{"formula": "an O vacancy in amorphous InGaZnO4", "case": "mean over 5 sites with 2 In + 1 Ga + 1 Zn around the O site", "xc": "hybrid DFT (HSE06)", "remark": "a learned potential made the glass; not checked against measurements", "lowest single-hop barrier, charge +2, vacancy moving [eV]": 0.47}
{"formula": "an O vacancy holding one H in amorphous In-Ga-Zn oxide (In:Ga:Zn = 1:2:1)", "case": "mean over sites", "xc": "hybrid DFT (HSE06)", "remark": "a learned potential made the glass; not checked against measurements; in r2SCAN it would probably ionise first at some sites", "lowest activation energy for one-step transfer of H from metal to oxygen forming OH, charge +1 [eV]": 1.31, "smallest activation energy for an elementary H jump between metal cations, charge state +1 [eV]": 1.64}
{"formula": "V_O+2H complex in a-InGaZnO (In:Ga:Zn = 3:1:2)", "case": "mean over sites", "xc": "hybrid DFT (HSE06)", "remark": "a learned potential made the glass; not checked against measurements; in r2SCAN it would probably ionise first at some sites; a larger cell would probably lower r2SCAN's barrier at some sites", "metal-to-oxygen transfer barrier for one of two metal-bound H (lowest single hop, giving M–H and OH, charge state 0) [eV]": 1.15}
{"formula": "oxygen vacancy in amorphous indium–gallium–zinc oxide (In:Ga:Zn atomic ratio 2:1:3)", "case": "mean over 4 sites with 1 In + 1 Ga + 2 Zn around the O site", "xc": "hybrid DFT (HSE06)", "remark": "a learned potential made the glass; not checked against measurements", "lowest single-hop barrier, charge +2, vacancy moving [eV]": 0.59}
{"formula": "oxygen vacancy in amorphous In–Ga–O (In:Ga = 1:1)", "case": "mean over sites", "xc": "DD-PBE0", "remark": "a learned potential made the glass; not checked against measurements", "lowest single-hop barrier, charge +2, vacancy moving [eV]": 0.77}
{"formula": "H interstitial in 2:1:1 (In:Ga:Zn) amorphous In-Ga-Zn oxide", "case": "mean over sites", "xc": "HSE06 (relaxed in HSE06)", "remark": "a learned potential made the glass; not checked against measurements; in r2SCAN it would probably ionise first at some sites", "smallest activation energy for an elementary H jump between metal cations, charge state -1 [eV]": 0.82}
{"formula": "oxygen vacancy in amorphous Ga–Zn–O (Ga:Zn = 1:1)", "case": "mean over sites", "xc": "DD-PBE0", "remark": "a learned potential made the glass; not checked against measurements; in r2SCAN it would probably ionise first at most sites; a larger cell would probably lower r2SCAN's barrier at some sites", "lowest single-hop barrier, charge 0, vacancy moving [eV]": 1.87}
{"formula": "one H sitting in an O vacancy of amorphous In-Ga oxide having In:Ga = 3:1", "case": "mean over 7 sites with 3 In + 1 Ga around the site", "xc": "hybrid DFT (HSE06)", "remark": "a learned potential made the glass; not checked against measurements; in r2SCAN it would probably ionise first at some sites", "smallest activation energy for an elementary H jump between metal cations, charge state +1 [eV]": 1.54}